formula, space group, system, method, remark, result
surface reaction CCHCCHC_ads → CCHC_ads + CHC_ads over Ru(0001), -, -, r2SCAN+rVV10//rev-vdW-DF2, not checked against measurements, reaction energy (each species adsorbed separately) 0.03 eV
a-InGaZnO (In:Ga:Zn = 3:1:2), -, "In atom (bonded to 6 O; 3.69 Å from the defect) at interstitial H (charge -1; as H on metal; nearest metals In at 1.7 Å, In at 3.1 Å, In at 3.3 Å, Ga at 3.6 Å and Zn at 3.7 Å)", HSE06 on r2SCAN geometries, "such values missed their lab check, which had only other elements; a learned potential made the glass; usually not the lowest form at this charge", quadrupole coupling C_Q of ¹¹⁵In 234 MHz
α-quartz SiO2, P3221, "interstitial N, net spin 0 μB at charge -1 and 1 μB at charge -2, in a metastable form at charge -1", HSE06, a lower electronic state was found; one charge is never the lowest (negative U); such values missed their lab check, "relaxation energy (charge -1, from the geometry of charge -2) 2.95 eV"
amorphous InGaZnO4, -, "In atom (bonded to 5 O at 2.02 to 2.40 Å), defect-free, quenched sample 8", r2SCAN, "such values missed their lab check, which had only other elements; a learned potential made the glass", quadrupole coupling C_Q of ¹¹⁵In 308 MHz; field-gradient asymmetry η 0.29
Cl substituting for Ni at the coincidence interface of NiAl(110) with Si-terminated 3C-SiC(111), -, "substituting for Ni 0.5 Å from the interface plane, one solute atom per 1.16 nm², matched at 10:14 surface cells, rotated by 10.9°, SiC strained by 1.4% and -0.6%", r2SCAN, "not checked against measurements; an idealized interface, with no sites tried inside the SiC", segregation energy from a substitutional site in bulk NiAl (negative if bound) -2.31 eV
(CH3)3CNH2(ads) → (CH3)3CNH(ads) + H(ads) on the Mo(110) surface, -, -, r2SCAN+rVV10//rev-vdW-DF2, the same calculation in rev-vdW-DF2 missed its lab check, activation barrier from the adsorbed reactant 0.68 eV; energy of the transition state relative to the gas-phase reactant -0.81 eV
hydroxylated (-111) face of monoclinic-phase HfO2 bearing 2.3 terminal and 2.3 bridging OH groups per square nanometer, -, "surface O atom (bonded to Hf, and to Ta of the adsorbate; 0.1 Å above the adsorbate-free surface's top heavy atom) beside reacted Ta(NMe2)5 (turned into C10H31N5Ta (with H from the slab, on Hf and O)), coverage 0.76 per nm²", r2SCAN on r2SCAN+rVV10 geometries, other products may be lower, "Bader charge of O (ground state) -1.22 e; Bader charge of O (with the core hole, counting its charge) -0.75 e"
Cu cluster with 3 atoms on Cu(111), -, "lowest form found, unreacted with the surface", RPBE, the same calculation in r2SCAN+rVV10 missed its lab check, binding energy per atom against isolated adatoms (positive if bound) 0.15 eV; energy to detach one atom as an isolated adatom 0.30 eV; energy per atom relative to the bulk metal 0.55 eV; binding energy per atom against free atoms (positive if bound) 2.48 eV
amorphous SiOCN network in which 11% of the atoms are hydrogen (simulation cell Si40O40N18C10H14), -, "reaction Si-N + NH3 → Si-NH2 + H-N of one molecule with one Si-N bond, at one 1.73 Å bond picked as typical, with the attacked Si bonded to 2 O, 1 N and 1 C, and the leaving N to 3 Si at angles of 116° and 118° to the bond, at the transition state", r2SCAN+rVV10, the glass is a bond-switching model; the attacked bond doesn't fully break; a higher saddle may lie on the way, Bader charge of the attacked Si 3.08 e; Bader charge of the leaving N -2.15 e; Bader charge of the molecule's N -1.47 e; Bader charge of the transferred H 0.51 e
NH2/NH-terminated β-Si3N4(0001) with 6.0 NH2 nm⁻² and 6.0 NH nm⁻², -, "surface N atom (bonded to H, N and 2 Si; donating an H bond to N; 1.4 Å below the adsorbate-free surface's top heavy atom) beside reacted XeF2 (split into Xe (with no bond to the surface), F (with no bond to the surface) and F (on Si)), coverage 0.67 per nm²", r2SCAN ΔSCF on r2SCAN+rVV10 geometries, "its lab check passed, but had no case like this; other products may be lower", "core-level N 1s binding energy (from the vacuum level of the adsorbate-free surface, calibrated to one measured line) 403.78 eV; core-level N 1s binding-energy shift (relative to the substrate's own line) 3.36 eV; initial-state part of the N 1s shift (relative to the substrate's own line) 3.00 eV; final-state (screening) part of the N 1s shift (relative to the substrate's own line) 0.36 eV"
hydrolytic Si–N scission by the acid H3O⁺(aq) in a Si(NH2)2F-NHSiH3 cluster representing silicon nitride, -, "6 further explicit waters, etchant at 1 mol/L, associative path", PBE0-D3(BJ)/SMD//B3LYP-D4, this method missed its lab check, "Gibbs energy of the reactant complex relative to the separated reactants (25 °C) -3.5 kJ/mol; Gibbs energy of the first transition state relative to the separated reactants (Si-O forms, 25 °C) 17.4 kJ/mol; Gibbs energy of the first intermediate relative to the separated reactants (adduct, 25 °C) -19.3 kJ/mol; Gibbs energy of the second intermediate relative to the separated reactants (adduct, 25 °C) -24.5 kJ/mol; Gibbs energy of the third transition state relative to the separated reactants (2 H transfers, 25 °C) -27.1 kJ/mol; Gibbs energy of the third intermediate relative to the separated reactants (adduct, 25 °C) -61.0 kJ/mol"
Lu-substituted wurtzite Al0.75Sc0.25N (4.17% cation-site substitution), -, "stress-free, one quasi-random Al34Sc12Lu2N48 cell, uniform polarization reversal through the layered hexagonal structure", LDA, the same calculation in r2SCAN+rVV10 missed its lab check; real films switch at far lower fields, intrinsic coercive field from the path's steepest slope (forward) 12.7 MV/cm; intrinsic coercive field from the path's steepest slope (backward) 12.0 MV/cm
H-terminated Si(001)-(2×1) with nonrebonded SB steps, -, "reaction GeH2(g) + H* → GeH3* (insertion in a surface bond) at a surface Si atom at a step's edge, 4.73 nm² cell", r2SCAN+rVV10, not checked against measurements, activation barrier (from the adsorbed state) 0.22 eV; transition-state energy (relative to the separated reactants) -0.75 eV; reverse barrier 1.37 eV
oxygen vacancy in 3:2:1 amorphous In-Ga-Zn oxide (In:Ga:Zn cation ratio), -, mean over samples, HSE06 (relaxed in HSE06) + transition-state theory with r2SCAN prefactors, a learned potential made the glass; not checked against measurements, "log10 of the defect's diffusivity in cm²/s (at 100 °C, Fermi level at the conduction band minimum, with trapping at charge 0) -19.8; log10 of the defect's diffusivity in cm²/s (at 200 °C, Fermi level at the conduction band minimum, with trapping at charge 0) -15.8; log10 of the defect's diffusivity in cm²/s (at 300 °C, Fermi level at the conduction band minimum, with trapping at charge 0) -13.2; log10 of the defect's diffusivity in cm²/s (at 400 °C, Fermi level at the conduction band minimum, with trapping at charge 0) -11.4"
gas-phase dissociation VO(OiPr) → VO + OiPr, -, -, B2GP-PLYP-D3(BJ)//ωB97X-D3(BJ), not checked against measurements, bond dissociation energy at 0 K 4.08 eV
C overlayer of adatoms on Al-terminated Al3Ti(110), -, 1.4 nm² cell, r2SCAN+rVV10//rev-vdW-DF2, not checked against measurements; the surface itself rearranges; at best metastable in rev-vdW-DF2; lies above a mixture of thinner and denser layers in rev-vdW-DF2, "mean formation energy per adsorbate (6.4 per nm², against CH4(g) and H2(g)) 2.13 eV"
gaseous SnCl3(OSiMe3)⁺, -, "doublet, cation of: trichloro(trimethylsiloxo)tin", ωB97X-D3(BJ), -, largest Cl-Sn-O angle 107 degrees
the Σ59 (3 3 10)[1-10] symmetric tilt grain boundary in bcc W, -, -, r2SCAN, not checked against measurements, work of separation 5.27 J/m²
Zintl phase sodium thallide, -, r2SCAN structure, HSE06 + Boltzmann transport with a constant mean free path, the same calculation in r2SCAN missed its lab check; the lattice has imaginary phonons at 295 K in one or more functionals, apparent carrier density from the size of the mean Hall coefficient at 295 K 0.796 ×10²² cm⁻³; Hall mobility at 295 K per nm of mean free path 3.08 cm²/(V s)